At the PBEsol ΔSCF on r²SCAN+rVV10 geometries level, a C atom (in C2H6N; bonded to 3 H and N; one of 2 alike) of reacted Ta(NMe2)5 (split into C8H24N4Ta (on Al and O) and C2H6N (on Al)) on clean α-Al$_2$O$_3$(0001) (adsorption density 0.73 nm⁻²) (remark: not checked against measurements; other products may be lower) shows a core-level C 1s binding-energy shift (relative to C bonded to 3 H and N in gaseous Ta(NMe2)5) of -0.67 eV. At the r²SCAN ΔSCF on r²SCAN+rVV10 geometries level, a C atom (bonded to O and 2 C; one of 2 alike) of intact adsorbed acetylacetone (enol) on surface-hydroxylated anatase TiO$_2$(001) (4.7 OH_t/nm²) (adsorption density 0.78 nm⁻²) (remark: not checked against measurements; the real surface's full reconstruction is left out; less sure, as electrons probably drifted into a level that the hole pulls down) shows a core-level C 1s binding-energy shift (relative to C bonded to O and 2 C in gaseous Hacac, C-O 1.25 Å, C-C 1.43 to 1.50 Å) of 0.16 eV and a final-state (screening) part of the C 1s shift (relative to C bonded to O and 2 C in gaseous Hacac, C-O 1.25 Å, C-C 1.43 to 1.50 Å) of -1.30 eV. At the RPBE ΔSCF on r²SCAN+rVV10 geometries level, a C atom (in C14H20HfO; bonded to H and 2 C, and to 2 Mo of the surface; one of 3 alike) of reacted Hf(MeCp)2Me(OMe) (rearranged) on bare Mo(110) (coverage 0.65 per nm²) (remark: not checked against measurements; other products may be lower) shows a core-level C 1s binding-energy shift (relative to C bonded to H, 2 C and Hf in gaseous Hf(MeCp)2Me(OMe), a weighted mean over 8 such atoms, after adding the adsorbate-free surface's work function) of -1.13 eV. According to r²SCAN ΔSCF on r²SCAN+rVV10 geometries, a C atom (in C9H17N2Zr; bonded to H, 2 C and Zr; one of 5 alike) of the adsorbed product of the step Ge-H* + ZrCp(NMe2)3 → Ge-Zr(C5H5)(NMe2)2* + HNMe2 on H-covered Ge(100)-p(2×1) with all dimers doubly occupied (one H per dimer Ge) (adsorption density 0.78 nm⁻²) (remark: not checked against measurements; the product may have lower forms) has a core-level C 1s binding-energy shift (relative to C bonded to H, 2 C and Zr in gaseous ZrCp(NMe2)3) of -0.19 eV, an initial-state part of the C 1s shift (relative to C bonded to H, 2 C and Zr in gaseous ZrCp(NMe2)3) of 1.05 eV and a final-state (screening) part of the C 1s shift (relative to C bonded to H, 2 C and Zr in gaseous ZrCp(NMe2)3) of -1.24 eV. At the RPBE ΔSCF on r²SCAN+rVV10 geometries level, a C atom (in CH3; bonded to 3 H, and to Pt of the surface) of the adsorbed product of the step SiMe3* → SiMe2* + Me* (earlier: SiMe3(NMe2) dissociates at its bond to NMe2) on pristine platinum (111) substrate (adsorption density 0.94 nm⁻²) (remark: not checked against measurements; the program warned about the relaxation's electronic state; the product may have lower forms) shows a core-level C 1s binding-energy shift (relative to C bonded to 3 H and Si in gaseous SiMe3(NMe2), after adding the adsorbate-free surface's work function) of -0.92 eV. According to RPBE ΔSCF on r²SCAN+rVV10 geometries, a C atom (bonded to 3 H and N; one of 8 alike) of intact adsorbed Hf(NMe2)4 on pristine ruthenium (0001) substrate (adsorption density 0.99 nm⁻²) (remark: not checked against measurements) has a core-level C 1s binding-energy shift (relative to C bonded to 3 H and N in gaseous Hf(NMe2)4, a mean over 8 such atoms, after adding the adsorbate-free surface's work function) of -0.53 eV. At the HSE06 ΔSCF on r²SCAN+rVV10 geometries level, a C atom (bonded to 2 O and C) of intact adsorbed acetic acid on AlN(0001) with 75% F coverage relative to the top-layer Al sites (adsorption density 1.00 nm⁻²) (remark: not checked against measurements; the slab has an unscreened polarization field; a bond of the surface opens; less sure, as electrons probably drifted into a level that the hole pulls down) shows a core-level C 1s binding-energy shift (relative to C bonded to 2 O and C in gaseous AcOH) of 1.61 eV. At the HSE06 ΔSCF on r²SCAN+rVV10 geometries level, a C atom (in C9H23HfN3; bonded to 3 H and N; one of 3 alike) of the adsorbed product of the step O-Hf(NEtMe)3* + O → O-Hf(NEtMe)2(NMeCHMe)* + OH (earlier: Hf(NEtMe)4 binds at O-H and loses NEtMe as HNEtMe) on hydroxylated ($\bar{1}$11) surface of monoclinic HfO$_2$ with 2.3 terminal and 2.3 bridging OH groups per nm² (adsorption density 0.76 nm⁻²) (remark: not checked against measurements; the product may have lower forms) shows a core-level C 1s binding-energy shift (relative to C bonded to 3 H and N in gaseous Hf(NEtMe)4, a mean over 4 such atoms) of -0.55 eV.